DFT results

We ran r2SCAN on HSE06 geometries on the fluorine–vacancy complex (F_i–V_Ge) in Ge-I (at the measured lattice, charge -1, spin 1, about Cs symmetry, nucleus: Ge with 3 Ge at 2.45 to 2.50 Å and 1 F at 2.74 Å, with the most spin, mean of 2 alike) (remark: the ground state is unsure; probably depends on the cell's size; the isotropic part lacks core polarization) and found that its isotropic component of the germanium-73 hyperfine tensor is -110 MHz and its ⁷³Ge anisotropic hf coupling A_aniso (A∥ = A_iso + 2A_aniso) is -7.12 MHz.